We ran r2SCAN+rVV10 on orthorhombic Ti$_{3}$B$_{4}$(001)/orthorhombic BaPdS$_{2}$(110) (remark: this method failed a lab check: work of separation) and found that its work of separation is 2.75 J/m².
When P63mc CdSe(0001)A on P4mm PbTiO3(100) is calculated with r2SCAN+rVV10, the work of separation is 0.78 J/m², the shortest distance across is 2.36 Å and the interface dipole is 0.46 eV.
When tetragonal NbPd$_{3}$(112)/monoclinic MoO$_{2}$(10$\bar{1}$) is calculated with r2SCAN+rVV10, the work of separation is 2.41 J/m², the shortest distance across is 2.00 Å and the contact potential is 0.11 eV.
When tetragonal FeNi(101)/rhombohedral GeSb$_{2}$Te$_{4}$(0001) is calculated with r2SCAN+rVV10 (remark: this method failed a lab check: work of separation), the work of separation is 1.42 J/m².
When tetragonal Y$_{2}$BiO$_{2}$(001)/cubic PbSe(100) is calculated with r2SCAN+rVV10 (remark: this method failed a lab check: work of separation), the work of separation is 1.76 J/m².
When P-6m2 WC(10-10) on Fm-3m TaC(100) is calculated with r2SCAN+rVV10, the work of separation is 2.45 J/m², the shortest distance across is 1.57 Å and the contact potential is 1.86 eV.
When tetragonal Mn$_{3}$Ga(112)/rhombohedral Al$_{2}$O$_{3}$(01$\bar{1}$2) is calculated with r2SCAN+rVV10 (remark: this method failed a lab check: work of separation), the work of separation is 1.30 J/m².
We ran r2SCAN+rVV10 on cubic Sr$_{3}$SnO(110)/cubic TmMg(110) and found that its work of separation is 0.89 J/m², its shortest distance across is 3.24 Å and its contact potential is -1.90 eV.
We ran r2SCAN+rVV10 on a Cr(110) coating on WB(112) (remark: this method failed its lab check) and found that its work of separation is 4.38 J/m², its work of adhesion (at most twice the metal's surface energy) is 4.38 J/m² and its contact angle is 67 degrees.
We ran r2SCAN+rVV10 on rhombohedral CaSnF$_{6}$(01$\bar{1}$2)/2H-AgAlO$_{2}$(11$\bar{2}$0) and found that its work of separation is 0.74 J/m², its shortest distance across is 1.92 Å and its interface dipole is 1.41 eV.
When fcc Pt(100)/tetragonal PdS(001) is calculated with r2SCAN+rVV10 (remark: this method failed a lab check: work of separation), the work of separation is 2.57 J/m².
We ran r2SCAN+rVV10 on orthorhombic In$_{4}$Se$_{3}$(010)/tetragonal AlGaAs$_{2}$(001) [zincblende (100)] and found that its work of separation is 0.37 J/m², its shortest distance across is 2.69 Å and its interface dipole is -0.37 eV.